Computed values

According to mBJ, Na2NbO6Ta [P4/mmm, #123] (remark: doubtful) has a me* of 0.53 m_e.

According to DFT (PBEsol), cubic Ge2In2O7 has a me* of 0.16 m_e.

According to PBE+D3, In2Ga2AlN5 [C2221] has a me* of 0.11 m_e.

At the LDA+U level, Hf3TiO8 [C222] (+1% biaxial strain in the (001) plane) shows a me* of 0.91 m_e.